compound, symmetry, case, measured, theory, remark, mean electron effective mass [electron masses]
Pb5SnS3Te3, P3m1, -1.2% uniaxial strain along [0001], -, GLLB-SC, -, 0.22
Hf2SnSiO8, P2/m, -, -, r²SCAN, -, 0.48
Al2CuAgO4, P-6m2, -, -, AK13, -, 0.88
Ba2CdF6, "I4/mmm, #139", -, -, GGA-PBEsol, -, 0.54
BTO, "I4/m, #87", -, BaTiO3 (P4mm): electron mass = 6.5 m_e (n-type), r²SCAN, doubtful, 3.77
C9Fe3O9Te2, P-1, -, -, rVV10, doubtful, 4.57
mercurous iodide, "I4/mmm, #139", -, -, LDA, -, 0.20
C5H5BrClN, Pca21, at 0.5 GPa, -, r2SCAN+D3(BJ), -, 3.11